Calculated properties

Within r2SCAN+rVV10, IOYb (No. 129) is found to have an atomic volume of 22.9 Å^3/atom.

Within DFT-r2SCAN, NaLi2Mg2H7 (I4/mmm) is found to have an E_f of -0.32 eV/atom.

GdPdPt (No. 62) was studied in DFT-r2SCAN, where its E_f equals -0.97 eV/atom.

weberite-type AlF7Na2Zn was studied in DFT-r2SCAN, where its D_calc equals 3.44 g/cm3, its ΔE vs. competing phases equals 7 meV atom⁻¹ and its cohesive energy (E_coh) equals 4.45 eV/atom.